Formula, Space group, Case, Functional, Density of states within about 0.2 eV of the Fermi energy [states/eV per atom]
CuClBr, Cm, "sheet, 2 layers", LDA, 0.737
CuAl2-type FeZr2, -, -, PBE, 0.967